First-principles data

## ordered Cd0.6Zn0.4S0.2Te0.8 in Cm, (010) biaxial strain, ε = -3.6%
PET-MAD-S 1.6 (machine-learned potential) results
energy relative to the unstrained cell: 18.85 meV/atom
mean in-plane stress, positive in tension: -2.825 GPa